Computed values

ordered Cd₀.₅Zn₀.₅WO₄ (P2), -2% equibiaxial strain in (001); MACE-MPA-0 (machine-learned potential); volume 12.2 Å³/atom
Mg2AgSn2 (I41/amd), +2.25% biaxial strain in the (100) plane; PBEsol; volume 23.6 Å³/atom
Ga₂ScN₃ (Imm2); r2SCAN; volume 12.4 Å³/atom
SnZrBa₂O₆ (P4/mmm), +1.2% equibiaxial strain in (001); PBE; volume 15.1 Å³/atom
α-niobium subcarbide (Pnma), uniaxial [010] strain of +0.8%; MACE-MPA-0 (machine-learned potential); volume 14.0 Å³/atom
BAl₅N₆ (R32); LDA; volume 9.3 Å³/atom
AgInBrI (P3m1); PBE+D3(BJ); volume 40.4 Å³/atom
ZrNbPb₂O₆ (Fm3̄m), uniaxial [110] strain of +1.5%; r2SCAN+rVV10; volume 13.8 Å³/atom